DFT results

compound  symmetry  system  method  remark  result
gaseous Ni(Me-amd)2  -  Me-amd: N,N'-dimethylacetamidinate  ωB97M(2)//PBE0-D3(BJ)  -  energy of the triplet relative to the singlet 82.0 kJ/mol
2-atom antimony cluster on the bare (001) face of β-Mo2N  -  energetically best arrangement flat on the substrate  PBEsol  -  d_min(Sb-Sb) in the cluster 3.37 Å; d_min to surface N 2.32 Å; Bader charge transfer from the cluster to the support (positive when the cluster loses electrons) -0.25 e; total Hirshfeld spin moment of the cluster 0.0 μB; cluster/support interaction energy with the isolated cluster kept at its adsorbed geometry (positive for attraction) 6.72 eV
clean Mo(110) surface  -  surface Mo atom (bonded to 10 Mo, and to Si of the adsorbate; 0.1 Å below the adsorbate-free surface's top heavy atom) beside reacted Si2Cl6 (split into 2 × ClSi (on Mo) and 4 × Cl (on Mo)), coverage 0.89 × 10¹⁴ cm⁻²  PBEsol ΔSCF on r2SCAN+rVV10 geometries  its lab check passed, but had no case like this; other products may be lower  Mo 3d5/2 BE (vs. EF, one-point calibration to experiment) 227.57 eV; Mo 3d5/2 binding energy shift relative to the substrate peak -0.32 eV
bare TiN(100)  -  reaction [C4H9S]* + Mo(NMe2)4 → NMe2* + [C4H9S]Mo(NMe2)3 (Mo(NMe2)4 = tetrakis(dimethylamido)molybdenum) at a full inhibitor layer of butanethiol (bound by BuSH → C4H9S* + ½ H2; 5.6 per nm²), 1.78 nm² cell  rev-vdW-DF2//r2SCAN+rVV10  not checked against measurements; from a constrained structure, not a true saddle; its electronic state is in doubt; the reference layer relaxed to a lower form  transition-state energy referenced to the reactants at infinite separation 7.05 eV; activation energy from the adsorbed state 7.61 eV
fourth transition state in the aqueous cleavage of the Si-O bond of Si(OH)3-OAs(OH)2 (a cluster model of arsenic-doped oxide) by HF with H3O⁺  -  3 further explicit waters, etchant at 1 mol/L, its parts already together, associative path; at this point: Si-O breaks  ωB97M-V/SMD//B3LYP-D4  -  Wiberg index of the scissile Si–O bond to the leaving group 0.19; IAO charge on the central Si atom 1.97 e; IAO charge on the leaving O -0.80 e
amorphous Si4O5N2  -  reaction Si-N + NH3 → Si-NH2 + H-N of one molecule with one Si-N bond, at one 1.76 Å bond picked as typical, with the attacked Si bonded to 3 O and 1 N, and the leaving N to 3 Si at angles of 111° and 119° to the bond  rev-vdW-DF2 on r2SCAN+rVV10 geometries  the same calculation in r2SCAN+rVV10 missed its lab check on reaction energies; a learned potential made the glass  product-state energy with the free molecule plus empty glass as the zero of energy (negative = more stable) 1.68 eV
OH-terminated amorphous SiO2 (4.1 OH nm⁻²)  -  etch step (*O)3SiF + CH3F(g) → (*O)2SiF2 + *OCH3 (CH3F breaking the Si-O back bond), central Si with r(Si–F) = 1.58 Å and r(Si–O) = 1.60, 1.61, 1.63 Å before reaction, scissile bond 1.63 Å, A_cell = 1.45 nm²  r2SCAN+rVV10  one patch of a glass that a learned potential made; one site of one small amorphous model; the reference surface relaxed to a lower form; the surface is metastable, as it has a lower form  calculated thin-slab bandgap (before the etch step, surface states included) 6.21 eV; calculated HOMO–LUMO gap of the thin slab at the transition state, including surface states 2.67 eV; calculated electronic gap of the thin slab model with surface-bound products, counting surface states 6.10 eV
gas-phase ion-pair formation e⁻ + SeMe(SiH3) → Se(SiH3)⁻ + CH3⁺ + e⁻  -  -  ωB97M-V//ωB97X-D3(BJ)  not checked against measurements  reaction threshold energy from thermochemistry at 0 K 9.76 eV
gaseous InS  -  name: indium monosulfide  ωB97M-V//ωB97X-D3(BJ)  -  S 3p character of the excess-electron orbital in the relaxed anion 51 %; In 5s character of the excess-electron orbital in the relaxed anion 22 %; In 5p character of the excess-electron orbital in the relaxed anion 20 %; excess-electron orbital weight outside the occupied free-atom shells (relaxed anion) 7 %; RMS radius of the excess-electron orbital in the relaxed anion 2.2 Å
gaseous MoHF3⁺  -  doublet, cation of: trifluorohydridomolybdenum  ωB97X-D3(BJ)  -  lowest integrated spin density on a single F atom (Hirshfeld partitioning) 0.03; most positive spin population of an individual fluorine atom from Hirshfeld analysis 0.12
Mo3 cluster on H-terminated Si(111) (one H per top Si atom)  -  minimum-energy geometry found, adsorbate–surface reaction allowed  PBEsol  the same calculation in r2SCAN+rVV10 missed its lab check; it reacts with the surface, and a lower structure may well be missing  Eb/n relative to isolated adatoms (positive = attractive) 0.45 eV; energy per atom relative to the bulk metal 2.28 eV; binding energy per atom relative to free atoms (positive = bound) 4.84 eV
bare AlN(10-10)  -  band of the skeletal bend at Al bonded to four N (mixed with the rock of CH3 bonded to Al and Si; symmetric Si-C stretch of CH3 bonded to Si; the higher in wavenumber of 2 such; one mode per cell) at the reacting site after the step SiMe3(NMe2) → SiMe3* + NMe2*, 0.9 nm² surface cell  PBEsol  not checked against measurements; the product may have lower forms; less sure, as it couples to atoms that were held; rough, from few k-points  IR band intensity per simulation cell (sum over both field directions parallel to the surface) 260 km/mol
the gas-phase reaction HfCpCl3 + SiH(NH2)3 → HfHCpCl2 + SiCl(NH2)3  -  second reactant: a molecular model of a hydride on nitride; surface modeled: silicon nitride  transition-state theory with Eckart tunneling on PW6B95-D3(BJ)//ωB97X-D3(BJ)  not checked against measurements; another of the model's groups binds in the highest saddle, which may lie too low  base-10 logarithm of the limiting high-pressure rate constant k∞ in cm³ molecule⁻¹ s⁻¹ at 100 °C -20.6; base-10 logarithm of the limiting high-pressure rate constant k∞ in cm³ molecule⁻¹ s⁻¹ at 200 °C -18.5; base-10 logarithm of the limiting high-pressure rate constant k∞ in cm³ molecule⁻¹ s⁻¹ at 300 °C -17.9; base-10 logarithm of the limiting high-pressure rate constant k∞ in cm³ molecule⁻¹ s⁻¹ at 400 °C -17.8
interstitial H near the HfO2/Si(001) interface  -  0.9 Å into the Si from interface 1, the upper (001) face of Si against HfO2, bonded to 1 O at charge +1, bonded to 1 Si at charge -1  HSE06  one site in one model; one charge is only metastable; this method missed its lab check; includes rebonding  1D configuration coordinate offset ΔQ, charge states 0/-1 10.5 amu^½ Å
gaseous NbO2Br  -  name: bromodioxoniobium  ωB97M-V//ωB97X-D3(BJ)  not checked against measurements  vertical ionization potential 11.09 eV; adiabatic ionisation potential (AIP) 10.67 eV; EA_v 2.28 eV; adiabatic electron affinity 2.48 eV; vertical detachment energy (VDE) of the anion 2.65 eV
pristine RuAl(110)  -  surface Ru atom (bonded to H, 6 Al and 4 Ru, and to C of the adsorbate; 0.1 Å above the adsorbate-free surface's top heavy atom) beside reacted SiMe3Cl (split into C2H6Si (on Ru), CH3 (on Ru) and Cl (on Al and Ru)), coverage 1.00 × 10¹⁴ cm⁻²  PBEsol ΔSCF on r2SCAN+rVV10 geometries  its lab check passed, but had no case like this; other products may be lower  Ru 3d5/2 binding energy shift relative to the substrate peak 0.10 eV
oxygen vacancy in amorphous In–Ga–Zn–O (In:Ga:Zn = 3:1:1)  -  simulation cell of 168 atoms, sample ID 8, Fermi level at the conduction band bottom, energies vs. ½O2  DD-PBE0  a learned potential made the glass; not checked against measurements  E_form (q = +2, most stable site) 1.86 eV; E_form (q = 0, most stable site) 2.57 eV
SrIn4  C2/m  r2SCAN-optimized geometry with lattice parameters b < c < a  HSE06 + Boltzmann transport with a constant relaxation time  the same calculation in r2SCAN missed its lab check on Hall coefficients for a constant mean free path; the mean Hall coefficient's sign depends on the scattering that is assumed; so anisotropic that a polycrystal's value can lie far from the mean  direction-averaged initial slope dρ_H/dB of the ordinary Hall resistivity at 295 K (negative if electron-like) 2.73 ×10⁻¹⁰ m³/C
reaction POF2(g) + e⁻ → POF⁺(g) + F⁻(g) + e⁻  -  -  ωB97M-V//ωB97X-D3(BJ)  not checked against measurements  reaction threshold energy from thermochemistry at 0 K 11.69 eV
pristine TiN(100) against an amorphous SiO2 surface carrying 4.1 OH groups per nm²  -  initial uptake of tricarbonyl(trimethylenemethane)ruthenium after the inhibitor 1,2,4-triazole (100 Pa; a layer with a one-molecule gap in each cell wherever it stays), partial pressure of the precursor: 10 Pa  transition-state theory on rev-vdW-DF2//r2SCAN+rVV10 (no better than guessing on published processes)  this method missed its lab check on sticking probabilities; first steps on ideal surfaces, not a film's selectivity; one patch of a glass that a learned potential made; the limits are for a further step that takes 1 s or no time; the reference surface relaxed to a lower form; the slab has a lower form; this approach missed its lab check on selectivity; uptake on TiN(100) may be too low  lower limit of log10 of the uptake rate on TiN(100) over that on SiO2 at 250 °C -6.2; lower limit of log10 of the uptake rate on TiN(100) over that on SiO2 at 350 °C -5.3; upper bound on log10(r_TiN(100)/r_SiO2) at 250 °C -3.9; upper bound on log10(r_TiN(100)/r_SiO2) at 350 °C -1.3
YPd2Si2  I4/mmm  -  r2SCAN + spin-orbit coupling  not checked against measurements  total Fermi surface area, summed over both spins 27.0 Å⁻²; average carrier speed at the Fermi level 7.04 ×10⁵ m/s; DOS at EF 0.420 states/(eV atom)
CH2CNHCH2(ads) → CH2CNHCH(ads) + H(ads) on the Co(0001) surface  -  -  rev-vdW-DF2  not checked against measurements  reaction energy for separately adsorbed reactants and products -0.10 eV
In2Bi  P6_3/mmc  r2SCAN-relaxed structure  r2SCAN + Boltzmann transport with a constant relaxation time  this method missed its lab check on Hall coefficients for a constant mean free path; without dispersion, so weakly bound layers or chains may lie too far apart; a component's sign depends on the scattering that is assumed  initial slope dρ_H/dB of the ordinary Hall resistivity for B ∥ a at 295 K (negative if electron-like) -3.38 ×10⁻¹⁰ m³/C; ordinary weak-field Hall coefficient at 295 K with the field along the c axis (negative for electron-like carriers) 0.767 ×10⁻¹⁰ m³/C; direction-averaged initial slope dρ_H/dB of the ordinary Hall resistivity at 295 K (negative if electron-like) -2.00 ×10⁻¹⁰ m³/C
InGaZnO4 (amorphous, low density, 5.53 g/cm³)  -  O atom (bonded to 2 In and 2 Zn; to 2 In and 1 Zn without the defect; 3.69 Å from the defect) at interstitial H (charge +1; as a hydroxyl; nearest metals In at 2.6 Å, In at 2.6 Å, In at 2.7 Å, Ga at 2.8 Å and Ga at 2.8 Å)  LAK on r2SCAN geometries  such values missed their lab check; a learned potential made the glass; includes a lasting rearrangement of the glass  ¹⁷O quadrupole coupling constant (C_Q) -3.39 MHz
clean W(110) surface  -  H2 adsorbed on a full inhibitor layer of acetylacetone (enol) (bound by Hacac → C5H7O2* + ½ H2; 2.7 per nm²), surface cell area 1.48 nm²  optB88-vdW//r2SCAN+rVV10  r2SCAN+rVV10 missed its lab check on layers' densities and losses  molecular ΔE_ads (negative for binding) -0.07 eV
(100) slab of the tetragonal P42/nmc polymorph of HfO2 between short-circuited W(110) capacitor plates  -  8 cation planes thick, clamped to the polar phase's lattice, pseudocubic indices, fourfold axis in the plane along the polar phase's long axis, bcc W strained to fit the film, abrupt single-domain model  PBEsol on r2SCAN+rVV10 geometries  not checked against measurements  out-of-plane electric field strength in the film 0.1 MV/cm
sapphire (alumina)  -  Co in an interstitial position, total magnetic moment 1 μB for q = 0 and 0 μB for q = -1  HSE06 + one-dimensional multiphonon theory  one charge is never the lowest (negative U); a lower electronic state was found; one vibration describes it poorly; depends on where the coupling is taken; such values missed their lab check badly, and real capture can be far faster  electron trapping cross-section at 300 K, direct multiphonon mechanism, trap charge 0 before capture 4.4e-21 cm²; electron trapping cross-section at 450 K, direct multiphonon mechanism, trap charge 0 before capture 3.5e-19 cm²; Cn (300 K, direct multiphonon capture, defect charge q = 0 before capture) 8.3e-14 cm³/s; Ea of the electron capture cross section around 300 K, defect initially in charge state 0 0.33 eV
oxygen vacancy in amorphous In–Ga–Zn–O (In:Ga:Zn = 10:1:1)  -  simulation cell of 177 atoms, sample ID 5, Fermi level at the conduction band bottom, energies vs. ½O2  DD-PBE0  a learned potential made the glass; not checked against measurements  E_form (q = +2, most stable site) 1.80 eV; E_form (q = 0, most stable site) 1.92 eV
Ag in place of Ti at the (011) twin boundary in C54-phase TiSi2  -  areal solute density 0.88 atoms/nm², lattice parameters ordered a < b < c  r2SCAN  not checked against measurements  segregation energy relative to the equivalent site in bulk TiSi2 (negative if bound), most stable site -0.53 eV
P21/c ZrO2 with 3.12% of the cations replaced by Al and 3.12% by Ta  -  fully relaxed, single Zr30AlTaO64 SQS  r2SCAN+rVV10  -  average low-frequency dielectric constant at constant strain 20.0; minimum principal static dielectric constant (clamped, constant strain) 16.3; intermediate principal clamped static permittivity ε^S 21.0; largest principal static dielectric constant at fixed strain 22.6
hydroxylated m-ZrO2(-111) with 4.5 bridging OH groups per nm²  -  reaction O-H* + ZrCp(NMe2)3 → O-Zr(C5H5)(NMe2)2* + HNMe2 (first ligand exchange), 1.33 nm² supercell  ωB97M-V//r2SCAN+rVV10  r2SCAN+rVV10 missed its lab check on barriers; the saddle covers only part of the step; the saddle may be that of another motion  Ea (relative to an intermediate) 0.20 eV; apparent barrier referenced to separated reactants -2.30 eV; ΔE‡_rev (adsorbed products) 0.46 eV; effective energy barrier including the desorption step (largest climb from any state to any later state) 0.28 eV
gas-phase dissociative electron attachment e⁻ + TeMeBr → TeBr + CH3⁻  -  -  PBE0-D3(BJ)//ωB97X-D3(BJ)  not checked against measurements  reaction threshold energy from thermochemistry at 0 K 2.25 eV